Simulation summary

crystal; symmetry; method; DOS at E_F with SOC [per eV per atom]
rhombohedral Np3Tl2KS8; No. 160; r2SCAN+rVV10; 0.35